Calculated properties

silylated SiO₂ (α-cristobalite, (101) face) with 2.4 –OSi(CH₃)₃ and 2.4 residual OH per nm², C atom (in a molecule with no bond to the surface; bonded to 2 H and 2 C; one of 2 alike) of intact adsorbed 3-hexyne, adsorbed at an areal density of 0.61/nm² / PBEsol ΔSCF on r2SCAN+rVV10 geometries (remark: its lab check passed, but had no case like this; one of several forms of this termination; at best metastable, as a reacted form is lower) / C 1s BE (vs. E_vac of the adsorbate-free surface, one-point calibration to experiment) 290.59 eV
otherwise H-covered diamond(001)-2×1, reaction H(g) + CH3* → CH4(g) (abstraction by a radical) at a surface C atom, a neighbouring C bears H, 1.01 nm² cell / transition-state theory on RPBE//r2SCAN+rVV10 (remark: r2SCAN+rVV10 missed its lab check on barriers) / log10 of the number of barrier crossings per second per free site from the gas at 1 Torr, 700 °C -0.6 / log10 of the number of barrier crossings per second per free site from the gas at 1 Torr, 900 °C 0.5 / log10 of the number of barrier crossings per second per free site from the gas at 1 Torr, 1100 °C 1.2
amorphous In-Ga-Zn oxide (In:Ga:Zn = 3:2:1), O atom (neighbours Ga at 1.93 Å (which has 4 O), Ga at 2.00 Å (5 O), In at 2.17 Å (5 O), In at 2.46 Å (5 O)), defect-free, quenched sample 8, 1 eV broadening, energy scale calibrated to ZnO's measured peak / r2SCAN with half a core hole (remark: not checked against measurements; a learned potential made the glass) / maximum cross-section σ_max of the 1st of 3 O K-edge absorption peaks 1.40 Mb / maximum cross-section σ_max of O K-edge absorption peak 2 of 3 1.24 Mb / maximum cross-section of the 3rd of 3 peaks in the O K-edge absorption spectrum 0.44 Mb
GaN (P63mc), interstitial Na at the threading mixed (a+c) dislocation, Burgers vector 1/3⟨11-23⟩, line along [0001], glide plane (1-100), lowest core structure found, one defect per 10.4 Å of line / HSE06 on r2SCAN geometries (remark: not checked against measurements) / most stable charge state at the dislocation core with the Fermi level at mid-gap 1 e / thermodynamically stable defect charge state in bulk, midgap Fermi level 1 e / core-site defect level (+1/-1) above bulk Ev 1.92 eV